DFT results

Crystal  Case  Theory  Remark  C_Q (e²qQ/h) of ²H [MHz]  η (EFG)
amorphous InZnO_x (In/Zn = 2/1)  H atom (neighbours In at 1.79 Å (which has 5 O), In at 2.31 Å (5 O); nearest O at 2.31 and 2.58 Å) at an O vacancy holding two H (charge 0; as two H on metals; the missing O was bonded to 4 In; nearest metals In at 1.9 Å, In at 2.1 Å, In at 2.4 Å, In at 2.6 Å and In at 3.4 Å)  LAK on r²SCAN geometries  such values missed their lab check, which had only other elements; a learned potential made the glass  0.046  0.30
amorphous oxide with a metal composition of In:Ga:Zn = 5:1:3  H atom (neighbours Ga at 1.63 Å (which has 4 O), Zn at 1.72 Å (4 O); nearest O at 2.42 and 2.45 Å) at an O vacancy holding two H (charge 0; as two H on metals; the missing O was bonded to 2 In, 1 Ga and 1 Zn; nearest metals Zn at 2.1 Å, Ga at 2.1 Å, In at 2.2 Å, In at 2.3 Å and In at 3.4 Å)  HSE06 on r²SCAN geometries  such values missed their lab check, which had only other elements; a learned potential made the glass  0.078  0.29
amorphous oxide with a metal composition of In:Ga:Zn = 2:1:3  H atom (of a hydroxyl; nearest O at 0.986 and 1.79 Å; its O has Ga at 1.94 Å (which has 4 O), Zn at 2.03 Å (4 O), Zn at 2.28 Å (5 O)) at interstitial H (charge -1; as a hydroxyl; nearest metals Zn at 2.4 Å, Ga at 2.4 Å, Zn at 2.4 Å, Zn at 2.7 Å and Ga at 3.1 Å)  LAK on r²SCAN geometries  such values missed their lab check, which had only other elements; a learned potential made the glass; it may ionize in a larger cell; metals trap two of the electrons, and in HSE06 such forms are almost never as stable as charge +1  0.226  0.04
amorphous oxide with a metal composition of In:Ga:Zn = 1:4:1  H atom (neighbours Ga at 1.56 Å (which has 4 O); nearest O at 2.58 and 2.62 Å) at interstitial H (charge -1; as H on metal; nearest metals Ga at 1.6 Å, Zn at 2.7 Å, Ga at 3.1 Å, Ga at 3.2 Å and Zn at 3.3 Å)  HSE06 on r²SCAN geometries  such values missed their lab check, which had only other elements; a learned potential made the glass; usually not the lowest form at this charge  0.074  0.03
amorphous InZnO_x (In/Zn = 1/2)  H atom (of a hydroxyl; nearest O at 0.993 and 1.74 Å; its O has Zn at 2.07 Å (which has 5 O), In at 2.25 Å (5 O), In at 2.26 Å (4 O)) at interstitial H (charge -1; as a hydroxyl; nearest metals Zn at 2.4 Å, Zn at 2.4 Å, Zn at 2.4 Å, Zn at 2.4 Å and In at 2.5 Å)  LAK on r²SCAN geometries  such values missed their lab check, which had only other elements; a learned potential made the glass; it may ionize in a larger cell; metals trap two of the electrons, and in HSE06 such forms are almost never as stable as charge +1  0.205  0.01
amorphous GaZnO_x (Ga/Zn = 2/1)  H atom (of a hydroxyl; nearest O at 0.973 and 2.04 Å; its O has Zn at 2.03 Å (which has 4 O), Ga at 2.09 Å (5 O), Zn at 2.09 Å (4 O)) at interstitial H (charge +1; as a hydroxyl; nearest metals Ga at 2.3 Å, Zn at 2.5 Å, Zn at 2.5 Å, Ga at 2.9 Å and Ga at 3.1 Å)  r²SCAN  such values missed their lab check, which had only other elements; a learned potential made the glass  0.276  0.03
amorphous InZnO_x (In/Zn = 5/1)  H atom (neighbours In at 1.79 Å (which has 5 O), In at 2.24 Å (6 O); nearest O at 2.31 and 2.54 Å) at interstitial H (charge -1; as H on metal; nearest metals In at 1.8 Å, In at 2.2 Å, In at 2.8 Å, In at 3.0 Å and In at 3.3 Å)  HSE06 on r²SCAN geometries  such values missed their lab check, which had only other elements; a learned potential made the glass; the structure isn't a minimum in HSE06; usually not the lowest form at this charge  0.044  0.43
amorphous Ga2O3  H atom (neighbours Ga at 1.68 Å (which has 3 O), Ga at 1.71 Å (3 O); nearest O at 2.48 and 2.65 Å) at an O vacancy holding one H (charge +1; as H on metal; the missing O was bonded to 3 Ga; nearest metals Ga at 1.9 Å, Ga at 1.9 Å, Ga at 2.2 Å, Ga at 3.2 Å and Ga at 3.4 Å)  LAK on r²SCAN geometries  such values missed their lab check, which had only other elements; a learned potential made the glass  0.078  0.39